{"formula": "TiVO4", "sg": "Pc, monoclinic", "case": "(010) surface, t_film = 13.7 Å", "xc": "DFT-PBE", "remark": "doubtful: it includes the strain energy of another functional's geometry", "surface energy [J/m²]": 0.58}
{"formula": "SrSnP", "sg": "P4/nmm", "case": "(100) surface, 8.6 Å film", "xc": "DFT-PBEsol", "surface energy [J/m²]": 0.77}
{"formula": "InGaNSb", "sg": "R3m, rhombohedral", "case": "(11-20) surface, t_film = 3.9 Å", "xc": "PET-OMat-S (machine-learned potential)", "surface energy [J/m²]": 0.21}
{"formula": "CoAgAl2", "sg": "P4mm, tetragonal", "case": "(110) surface, t_film = 6.8 Å", "xc": "MACE-MPA-0 (machine-learned potential)", "surface energy [J/m²]": 1.02}
{"formula": "ordered Hf0.4Zr0.2Ti0.4N", "sg": "Imm2, orthorhombic", "case": "(010) surface, t_film = 6.6 Å", "xc": "DFT-PBEsol", "surface energy [J/m²]": 1.55}
{"formula": "CoRuAl2", "sg": "P4/mmm", "case": "(110) surface, 6.2 Å film", "xc": "DFT-PBEsol", "surface energy [J/m²]": 2.48}
{"formula": "B2 cobalt monoaluminide", "case": "(110) surface, t_film = 6.0 Å", "xc": "DFT-PBEsol", "surface energy [J/m²]": 2.45}
{"formula": "θ-TaN", "sg": "P-6m2", "case": "(11-20) surface, 7.3 Å film", "xc": "DFT-PBEsol", "surface energy [J/m²]": 3.47}